Simulation summary

aqueous-phase ligand exchange between [Hf(OH)4(H2O)2] and HF yielding [HfF(OH)3(H2O)2] + H2O
functional: r²SCAN-D4/SMD//B3LYP-D4 with no outer waters
remark: not checked against measurements, and ωB97M-V/SMD's mean absolute error on binding constants is 8.1 log units
decimal logarithm of the equilibrium constant K at 25 °C: 12.6

Si, S(Si)-H(i) complex, charge +1, atom: Si with 1 S at 2.33 Å and 3 Si at 2.34 to 2.37 Å, 2.3 Å from the defect
functional: PBEsol ΔSCF on r²SCAN geometries
remark: such values missed their lab check; one k-point can split like atoms by about 0.3 eV; the frozen core may make Si's shifts 10 to 20% too large
Si 2p BE shift vs. pristine crystal: 1.11 eV

Ga2O3 with an amorphous structure, O atom (bonded to 3 Ga; 2.68 Å from the defect) at an O vacancy holding two H (charge 0; as two H on metals; the missing O was bonded to 4 Ga; nearest metals Ga at 1.8 Å, Ga at 2.1 Å, Ga at 2.2 Å, Ga at 2.3 Å and Ga at 3.2 Å)
functional: r2SCAN meta-GGA
remark: such values missed their lab check; a learned potential made the glass
nuclear quadrupole coupling constant C_Q of ¹⁷O: 6.27 MHz
EFG asymmetry parameter η: 0.33

hydrogen adatom on CH3-precovered iridium (111) (7.8 × 10¹⁴ CH3 per cm²), supercell area of 1.03 nm²
functional: RPBE//rev-vdW-DF2
remark: the same calculation in rev-vdW-DF2 missed its lab check on clean surfaces
formation energy w.r.t. H2 gas: -0.07 eV
coverage-induced change in adsorption energy from the clean surface (positive if weaker): 0.31 eV

cubic Sc2O3 in Ia-3, Mg on Sc's site, charge -1, on the Sc site with 6 O at 2.12 Å, atom: O with 3 Sc at 2.05 to 2.13 Å and 1 Mg at 2.13 Å, 2.1 Å from the defect
functional: r²SCAN ΔSCF
remark: such values missed their lab check
O 1s BE shift vs. pristine crystal: -0.49 eV
O 1s BE shift due to initial-state effects, relative to the perfect lattice: -0.56 eV
final-state contribution to the O 1s core-level shift relative to the perfect crystal: 0.07 eV

α-cristobalite SiO2(101) with 4.9 single silanols per nm², Al atom (bonded to 3 O, and to O of the surface) of intact adsorbed Al(OiPr)3, coverage 0.61 per nm²
functional: r²SCAN ΔSCF on r²SCAN+rVV10 geometries
remark: not checked against measurements
core-level Al 2p3/2 binding-energy shift (relative to Al bonded to 3 O in gaseous Al(OiPr)3): -0.37 eV
initial-state part of the Al 2p3/2 shift (relative to Al bonded to 3 O in gaseous Al(OiPr)3): 0.24 eV
final-state (screening) part of the Al 2p3/2 shift (relative to Al bonded to 3 O in gaseous Al(OiPr)3): -0.61 eV

Ga3≡N• dangling bond near the Si3N4/polar GaN interfaces, within the GaN layer, 1.1 Å from interface 2, where its N-polar (000-1) surface meets Si3N4, EF at the GaN VB edge, molecular H2 reference state
functional: HISS
remark: one site in one model; not checked against measurements
formation energy in charge state 0, referenced to the H-passivated site: 2.67 eV
formation energy in charge state -1, referenced to the H-passivated site: 4.48 eV

H-covered In0.5Ga0.5P(001)-2×2, reaction SiH4(g) + H* → SiH3* + H2(g) (exchange with a surface group; the molecule's H atom bonds to the surface group's H atom, and the rest of the molecule stays on the surface) at a surface P atom, one H on each dimer, 1.28 nm² cell
functional: HSE06-D3(BJ)//r²SCAN+rVV10
remark: not checked against measurements; one random arrangement of the alloy
Ea from the adsorbed state: 1.65 eV
energy of the transition state above the separated reactants: 1.26 eV
barrier for the back reaction of the adsorbed products: 1.27 eV
overall reaction barrier, maximum energy rise from any state to a subsequent state, including product desorption: 1.65 eV